Crystal  Space group  System  Method  Remark  Result
zinc-blende GaAs  F$\bar{4}$3m, No. 216  interstitial W atom (W$_{\mathrm{i}}$), Δμ$_{i}$ = 0 for all elements, relative to the elemental phases  DFT-HSE06  a lower state may be missing; a hybrid suits this metal reservoir poorly; not checked against measurements  defect formation energy E^f for a mid-gap Fermi level 4.97 eV; equilibrium charge state for a mid-gap Fermi level 1 e; formation energy (charge +3, Fermi level at VBM) 3.81 eV; formation energy (charge +2, Fermi level at VBM) 3.84 eV; formation energy (charge +1, Fermi level at VBM) 4.30 eV; formation energy (charge 0, Fermi level at VBM) 5.20 eV
quartz (SiO$_{2}$)  P3$_{2}$21, No. 154  C-N pair (C$_{\mathrm{Si}}$–N$_{\mathrm{O}}$), charge state -1, C1 symmetry  HSE06 at r2SCAN's lattice  the structure may be metastable in r2SCAN  d(C–N) at the defect 1.328 Å
polar Pca2₁ Hf$_{0.5}$Zr$_{0.5}$O$_{2}$ containing Sr on 6.25% of cation sites together with compensating O-site vacancies on 3.12% of O sites  -  (111) growth plane, 0% biaxial strain, disorder represented by a single quasi-random Hf$_{15}$Zr$_{15}$Sr$_{2}$O$_{62}$ supercell  r2SCAN+rVV10  -  density ρ 7.955 g/cc; effective infrared-active mode frequency 297 cm⁻¹
Ge (Fd-3m) with Bi on 3.12% of the Ge sites (1.4×10²¹ cm⁻³)  -  periodic array of neutral dopants, at the undoped r2SCAN lattice, no spin-orbit coupling, conduction band edge taken at L  LAK on r2SCAN geometries  not checked against measurements  doping-induced energy shift of the bottom level of the split CB edge manifold -0.365 eV; spectral weight (split conduction band edge, lowest level) 23 %; doping-induced shift of the second-lowest level of the split conduction band edge -0.062 eV; spectral weight of the second-lowest CBM-derived level 72 %
layered hexagonal phase of AlN containing magnesium at 8.33% and hafnium at 8.33% of the cation sites, constrained to stay flat  -  cell and ions relaxed to zero stress, single Al$_{40}$Mg$_{4}$Hf$_{4}$N$_{48}$ SQS cell  HSE06 on r2SCAN+rVV10 geometries  not checked against measurements  valence band edge relative to the wurtzite VBM, with levels aligned at the anions 0.89 eV; CBO with respect to the wurtzite phase (anion-aligned, positive if higher than in wurtzite) 0.37 eV
N vacancy near the Si$_{3}$N$_{4}$/polar-Al$_{0.25}$Ga$_{0.75}$N interfaces  -  0.8 Å into Al$_{0.25}$Ga$_{0.75}$N from interface 2, N-face Al$_{0.25}$Ga$_{0.75}$N (000$\bar{1}$) / Si$_{3}$N$_{4}$, mixed 3 Ga, 1 Si coordination  HISS  one site in one model; one charge is only metastable; not converged with the cell's size; the same calculation in HSE06 missed its lab check  -2/-3 CTL relative to the Al$_{0.25}$Ga$_{0.75}$N VBM 4.93 eV
low-density a-InGaZnO$_{4}$ (ρ = 5.24 g/cm³)  -  O atom (bonded to 1 In, 1 Ga and 1 Zn at 1.86 to 2.17 Å), melt-quench model no. 4, without defects  HSE06 on r2SCAN geometries  such values missed their lab check; a learned potential made the glass  C_Q (e²qQ/h) of ¹⁷O 6.31 MHz
gas-phase reaction AlMeCl2(NH3) → AlMeCl2 + NH3  -  -  ωB97M-V//PBE0-D3(BJ)  this method missed its lab check  bond dissociation enthalpy (BDE) at 298 K 131.5 kJ/mol; Δ$_{r}$G (298 K, 1 bar) 90 kJ/mol; Δ$_{r}$G (500 K, 1 bar) 62 kJ/mol; Δ$_{r}$G (700 K, 1 bar) 35 kJ/mol
sodium–tin neutral-atom pair in isolation  -  CM-frame energies, classical scattering off the repulsive wall of the lowest electronic state found  scalar-relativistic ωB97M-V  not checked against measurements  diffusion cross-section Q⁽¹⁾ at E = 100 eV 3.62 Å²; diffusion cross-section Q⁽¹⁾ at E = 300 eV 2.18 Å²; diffusion cross-section Q⁽¹⁾ at E = 1000 eV 1.06 Å²; diffusion cross-section Q⁽¹⁾ at E = 3000 eV 0.502 Å²
gas-phase reaction MoOCl4 + Si(NH2)(OSiH3)3 → Mo(OSi(OSiH3)3)(NH2)Cl4  -  second reactant: a molecular model of an amino group on oxide; surface modeled: silicon oxynitride  PBE0-D3(BJ)//ωB97X-D3(BJ) (ωB97X-V for some structures)  not checked against measurements  ΔH‡(298 K) relative to separated reactants on the singlet surface 70.9 kJ/mol
gas-phase reaction GeH3(tBu) → GeH3 + tBu  -  -  PBE0-D3(BJ)  -  reactant Ge-C distance to the leaving group 1.972 Å; total Mayer-Wiberg bond order to the leaving ligand 0.89; relaxed force constant of the breaking bond 235 N/m; Bader charge of the leaving ligand in the reactant -0.32 e; electronic dissociation energy to unrelaxed fragments 323 kJ/mol
Al at the Σ9 (221)[1$\bar{1}$0] symmetric tilt grain boundary in bcc Mo  -  substitutional (Mo replaced), solute loading 1.12 atoms per nm²  LAK + Landauer transport  the same calculation in r2SCAN missed its lab check on pure metals' clean boundaries; may not be converged  additional specific resistance due to the solute -0.031 fΩ m²; specific resistance 0.913 fΩ m²; mean electron reflectivity 51.2 %; Landauer conductance per unit area 0.5612 ×10¹⁵ S/m²
monoclinic (P21/c) ZrO2 with Al on 3.12% of the cation sites and F on 1.56% of the anion sites  -  stress-free, one quasi-random Zr31AlO63F cell  DFT-PBEsol  not checked against measurements  ε$_{∞}$ (mean) 5.21
α-Al$_{2}$O$_{3}$  R$\bar{3}$c, No. 167  Fe replacing Al (Fe$_{\mathrm{Al}}$), most stable geometry for each charge state  DD-r2SCAN  the supercell may bias an open shell's anisotropy; not checked against measurements  slope of defect formation energy vs. (001) biaxial tensile strain, charge state +1, Fermi level at VBM 77 meV/%; lowest slope of formation energy vs. tensile strain among defect orientations, uniaxial stress along [100], charge +1, Fermi level at the valence band maximum 19 meV/%; upper limit over orientations of the formation energy vs. tensile strain slope, uniaxial stress along [100], charge +1, Fermi energy at the valence band edge 33 meV/%
diamond cubic Si  -  diffusion of Si-site C via Si vacancies, path: the lowest for long-range travel, charge 0  DD-r2SCAN  a change of spin could lower the barrier  migration energy ΔE$_{m}$ 2.67 eV
monoclinic HfO$_{2}$  P2$_{1}$/c, No. 14  La-vacancy pair (La$_{\mathrm{Hf}}$–V$_{\mathrm{O}}$), charge +2, spin 1/2, on the O site with 3 Hf at a mean 2.08 Å, about C1 symmetry, nucleus: O with 3 Hf at 2.13 to 2.59 Å and 1 O at 2.39 Å, with the most spin  PBEsol on HSE06 geometries  -  isotropic ¹⁷O HFCC -24.8 MHz; anisotropic ¹⁷O hyperfine coupling constant b (A∥ = a + 2b) -75.7 MHz; ¹⁷O quadrupolar coupling constant C$_{Q}$ -6.60 MHz; local spin population from Voronoi analysis 0.504 electrons